- amorphous InGaZnO4 with 6.9 OH per nm², band of the bend of OH bonded to Ga (the lower in wavenumber of 2 such; one mode per cell) at the reacting site before the step O-H* + Si(OEt)4 → O-Si(OEt)3* + EtOH, 1.2 nm² cell: r2SCAN+rVV10 (remark: such values missed their lab check in r2SCAN+rVV10; one small patch, and a learned potential made the glass) ω_harm 827 1/cm
- alpha-quartz SiO2, Sn at the Si position complexed with a Li interstitial, charge 0, spin 1/2, about C1 symmetry, nucleus: O with 1 Si at 1.59 Å and 1 Sn at 1.96 Å, 1.96 Å from the atom with the most spin: PBEsol on HSE06 geometries a_iso(¹⁷O) -71.9 MHz, axial component of the ¹⁷O hyperfine tensor, (A∥ − A_iso)/2 -17.0 MHz, eQV_zz/h at the ¹⁷O nucleus -4.22 MHz, net spin within the atom's Voronoi cell 0.108 electrons